With DFT-PBEsol, we obtain for La5Ag (space group P4/mmm, No. 123) (ε_biax = +1% in the (110) plane) an atomic volume of 31.3 Å3/atom.

Calculations on AlBAs2 (space group R3m, No. 160) (ε_biax = +2% in the (0001) plane) with DFT-PBEsol yield an atomic volume of 18.8 Å3/atom.

Calculations on CaGeN (space group P4/nmm) with MACE-MPA-0 (machine-learned potential) yield an E_form of -0.70 eV/atom.

Calculations on Sr2Ca2SbBiO (space group I4mm, No. 107) (under uniaxial strain of +2% in the [001] direction) with r²SCAN+D4+SOC yield an atomic volume of 28.3 Å3/atom.